compound  symmetry  functional  shear modulus [GPa]  Young's modulus [GPa]  Poisson ratio  density [g/cm³]  hydrostatic bulk modulus [GPa]  universal anisotropy index
Bi3Ca10Sb3  P-62m, #189  r2SCAN+rVV10  27.5  66.8  0.21  4.63  37.0  0.45
NiMg2As2  P6_3/mmc, #194  r2SCAN  35.7  93.9  0.31  5.00  80.5  0.80